Calculated properties

NbO2 in I4_1/amd, No. 141 | r2SCAN | heat of formation: -2.8 eV per atom [measured: NbO2 (I41/a): formation enthalpy = -2.747 eV/atom (298 K)]
TaNb2P3 in Immm, No. 71 | SCAN (remark: doubtful: it includes the strain energy of another functional's geometry) | heat of formation: -0.6 eV per atom
Cd2BiCl in R3m | PBE+D3(BJ) | heat of formation: -0.2 eV per atom
AgSbSe2 in P3m1, No. 156 | AM05 | heat of formation: 0.0 eV per atom [measured: AgSbSe2 (Fm-3m): formation enthalpy = -91 kJ/mol (298 K, EMF)]